anatase-type ZrO2 (I41/amd) by PET-OMAD-S+D3(BJ) (machine-learned potential) (remark: without LO-TO splitting) -> highest Γ-point phonon frequency 616 cm-1; vs observed: ZrO2 (monoclinic, P21/c): highest zone-centre phonon 757 cm⁻¹ (highest Raman-active mode, Raman spectroscopy)